First-principles data

| formula | space group | case | functional | remark | substitution energy [eV] |
|---|---|---|---|---|---|
| Zr$_{6}$PdSn$_{2}$ | #157 | bismuth-on-tin substitution, 1 in 6 | r²SCAN | - | 0.25 |
| Pb$_{5}$HgTe$_{6}$ | #12 | sulfur-on-tellurium substitution (site 1 of 2), 1 in 24 | PET-MAD-S 1.6 (machine-learned potential) | - | -0.17 |
| D024 TiPt$_{3}$ | #194 | bismuth-on-titanium substitution (site 2 of 2), 1 in 12 | TM | doubtful: it includes the strain energy of another functional's geometry | 3.52 |
| ordered Mg$_{0.2}$Zn$_{0.8}$Te | #119 | gallium-on-zinc substitution (site 1 of 2), 1 in 12 | GGA-PBEsol | - | 1.09 |
| Fe3Ge | Fm-3m | Ni substituting for Ge, 1 in 8 | OFR2 | doubtful: it includes the strain energy of another functional's geometry | 0.84 |
| C15 NbCo$_{2}$ | #227 | lead-on-niobium substitution, 1 in 8 | GGA-PBEsol | - | 1.51 |
| VWGeSi3 | Amm2 | Hf substituting for W, 1 in 6 | GGA-PBEsol | - | 0.23 |
| Sr5CaZn6 | C2/m | La substituting for Sr (site 3 of 3), 1 in 15 | HSE | - | -0.51 |
| Fe$_{5}$B$_{2}$Si | #69 | lead-on-iron substitution (4-fold site), 1 in 20 | r²SCAN | doubtful: it includes the strain energy of another functional's geometry | 6.52 |
| Y$_{6}$PtIn$_{2}$ | #189 | zirconium-on-yttrium substitution (14-fold site), 1 in 18 | PET-OMAD-S (machine-learned potential) | - | 0.30 |
| La$_{2}$Fe$_{2}$GeSi | #99 | tin-on-silicon substitution, 1 in 4 | BEEF-vdW | doubtful: it includes the strain energy of another functional's geometry | 1.00 |
| PdCr$_{2}$Te$_{4}$ | #141 | lead-on-chromium substitution, 1 in 8 | DFT-LDA | doubtful: it includes the strain energy of another functional's geometry | 0.07 |
| Nb$_{2}$W$_{2}$Ge$_{3}$Si$_{5}$ | #25 | arsenic-on-germanium substitution (site 2 of 3), 1 in 6 | GAM | - | 0.34 |
| Hf3Te2 | I4/mmm | Gd substituting for Hf (10-fold site), 1 in 15 | PET-OMat-S (machine-learned potential) | doubtful: it includes the strain energy of another functional's geometry | 0.78 |
| cubic perovskite BaMoO$_{3}$ | - | manganese-on-molybdenum substitution, 1 in 8 | GGA-PBEsol | doubtful | 0.79 |
| Ba3CaFe2O9 | P-3m1 | Al substituting for Fe, 1 in 4 | SCAN+rVV10 | doubtful: it includes the strain energy of another functional's geometry | -1.90 |
| epsilon-tantalum nitride | #189 | gallium-on-tantalum substitution (6-fold site), 1 in 18 | r²SCAN+SOC | - | 4.34 |
| HfCr$_{3}$ | #12 | scandium-on-hafnium substitution (16-fold site), 1 in 9 | mBEEF | doubtful: it includes the strain energy of another functional's geometry | 0.75 |
| HfCoGe | P4/nmm | Ga substituting for Ge, 1 in 8 | r²SCAN | - | 0.53 |
| Fe$_{13}$Ge$_{3}$ | #221 | cadmium-on-germanium substitution, 1 in 6 | r²SCAN | - | 1.38 |
| MoSi2-type Au2Al | I4/mmm | Sn substituting for Al, 1 in 16 | MS-B86bl | doubtful: it includes the strain energy of another functional's geometry | 1.32 |
| Ni$_{2}$Ge (dinickel germanide) | #189 | aluminum-on-germanium substitution (site 1 of 2), 1 in 9 | PET-OMat-S (machine-learned potential) | - | -0.33 |
| Na$_{2}$Te$_{2}$O$_{7}$ | #74 | silver-on-sodium substitution (site 1 of 2), 1 in 8 | GGA-PBEsol | - | 3.37 |
| fluorite-type CoSi2 | Fm-3m | Rh substituting for Si, 1 in 16 | vdW-DF3-opt2 | - | 0.68 |
| M'-yttrium tantalate | - | molybdenum-on-tantalum substitution, 1 in 4 | GGA-PBEsol | - | 3.77 |
| Ta$_{2}$PdS$_{6}$ | #12 | germanium-on-sulfur substitution (site 3 of 3), 1 in 18 | r²SCAN+D3(BJ) | - | 2.70 |
| Ti$_{3}$AuC | #63 | nitrogen-on-carbon substitution, 1 in 6 | GGA-PBEsol | - | -2.20 |
| omega-phase titanium | - | substitutional chromium (11-fold site), 1 in 36 | HSE | - | 1.96 |
| La$_{2}$Ni$_{2}$GeSi | #99 | gallium-on-silicon substitution, 1 in 4 | GGA-PBEsol | - | 0.52 |
| Mg2TaPt3 | P4/mmm | Cd substituting for Mg, 1 in 8 | DFT-LDA | - | 0.86 |
| LiO$_{8}$ | #2 | magnesium-on-lithium substitution, 1 in 4 | r²SCAN+D3(BJ) | doubtful: a missing or small moment may come from starting with too little spin, or none | -1.13 |
| FeSi-type ruthenium monosilicide | #198 | calcium-on-ruthenium substitution, 1 in 16 | DFT-LDA | doubtful: it includes the strain energy of another functional's geometry | 2.18 |